Compound & Space group & System & Method & Result \\
\hline
monoclinic Ta$_3$AgSi & Cm & - & DFT-r2SCAN & theoretical density 13.36 g/cm3; ΔE vs. competing phases 105 meV per atom; energy of cohesion 6.56 eV atom⁻¹; total DOS at the Fermi energy 0.52 per eV per atom \\
silver ruthenium chloride Ag3RuCl6 & P21/c & - & r²SCAN+rVV10 & computed energy band gap 0.46 eV \\
rhombohedral PbNiO$_3$ (lead nickelate) & R3c & - & r²SCAN+U & max. AM spin splitting 0.22 eV; mean altermagnetic spin-splitting energy ⟨ΔE⟩ 0.037 eV; stabilization energy of the best altermagnetic state over the best non-altermagnetic state 13.0 meV per magnetic atom \\
orthorhombic BaMgO$_2$ & Pnma & - & DFT-r2SCAN & V/N 14.9 Å^3/atom \\
FePd7 & I4/mmm & - & DFT-r2SCAN & B$_0$ 185 GPa \\
monoclinic La$_2$NiO$_5$ & C2/c & - & DFT-r2SCAN & ΔE$_f$ -2.54 eV atom⁻¹ \\
Co2Ni & Cmcm & - & DFT-r2SCAN & magnetization M 1.44 Bohr magnetons per atom \\
monoclinic KTlBiF$_6$ & P2$_1$/c & start: HSE06 & derived from G₀W₀@HSE06 & ΔE$_g$ (G₀W₀ − HSE06) 2.38 eV \\